a-InGaZnO₄ obtained at a quenching rate of 3 K ps⁻¹, Zn atom (bonded to 5 O at 2.00 to 2.12 Å), pristine, quenched model 1
functional: LAK on r2SCAN geometries
remark: such values missed their lab check; a learned potential made the glass; the sign means little, as η is near 1
⁶⁷Zn NQCC (C_Q): -14.3 MHz

polar orthorhombic (Pca21) Hf0.5Zr0.5O2 with Sc on 6.25% of the cation sites and compensating vacancies on 1.56% of the O sites, (001) film at 0% biaxial strain, one quasi-random Hf15Zr15Sc2O63 cell, uniform polarization reversal with oxygen crossing the cation planes, through Pbcm
functional: PBEsol
remark: not checked against measurements
polarisation switching barrier: 152.5 meV per formula unit
energy difference between the reversed and initial states at fixed dopant positions: 2.2 meV per formula unit
½ΔP on switching, c-axis component: 66.6 μC/cm2

amorphous HfO2 with 6.7 OH per nm², reaction O-H* + Hf(NMe2)4 → O-Hf(NMe2)3* + HNMe2 (Hf(NMe2)4 = tetrakis(dimethylamido)hafnium) at a full inhibitor layer of 1,2,4-triazole (bound by triazole + OH* → C2H2N3* + H2O; 4.2 per nm²), 1.19 nm² cell
functional: rev-vdW-DF2//r2SCAN+rVV10
remark: not checked against measurements; one patch of a glass that a learned potential made
ΔE‡ relative to the separated reactants: 0.13 eV
barrier height measured from the adsorbed state: 1.25 eV
increase in TS energy caused by the inhibitor, relative to the uninhibited surface, each at its best site: 1.80 eV

parallel-aligned InSe homobilayer halfway along the AbbA BccB to AbbA CaaC switching pathway, P⊥ = 0.5 GPa, sites bottom → top, anions uppercase
functional: r2SCAN+rVV10
remark: not checked against measurements
energy (enthalpy) relative to AbbA BccB stacking: 24.67 meV per unit cell
interlayer separation measured between the facing planes of atoms: 3.157 angstrom

gas-phase fragmentation of the ZrH₂Cl⁻ anion to ZrH₂⁻ and atomic chlorine
functional: ωB97M-V//ωB97X-D3(BJ)
remark: not checked against measurements; a ground state's spin is unsure
dissociation energy D_0: 5.71 eV

a-InGaZnO (In:Ga:Zn = 5:1:3), interstitial H (charge 0; as H on metal; nearest metals Zn at 1.7 Å, In at 2.2 Å, Zn at 2.6 Å, Ga at 3.0 Å and Ga at 3.2 Å)
functional: LAK on r2SCAN geometries
remark: not checked against measurements; a learned potential made the glass; the structure isn't a minimum in HSE06; this form is never the stable one in HSE06
rms EPR linewidth ΔB_rms (whole pattern, In, Ga and H hyperfine structure): 19.8 mT
second-moment width √M2 of the full In, Ga and H ESR hyperfine envelope omitting the nucleus with the largest share of M2: 12.7 mT
spin participation number divided by the number of atoms in the cell (N ≈ 170): 0.039

polar orthorhombic ZrO₂ (space group 29) with cation-site Ni at 6.25% and compensating O vacancies on 3.12% of the O sublattice, 0 GPa, one Zr₃₀Ni₂O₆₂ quasirandom supercell, lowest of the unconstrained ferroelectric switching paths found, 32 formula units
functional: PBEsol
remark: not checked against measurements
polarisation switching barrier: 17.3 meV per formula unit

bare wurtzite ZnO(10-10), ligand transfer O* + SiF4 → O-SiF3* + F*, which hands F to a top Zn atom (originally bonded to 3 O), 1.34 nm² cell
functional: r2SCAN+rVV10
zero-point energy correction to the pre-reaction adsorption energy: 0.03 eV
ZPE correction to the reaction energy (separated reactants → product): 0.01 eV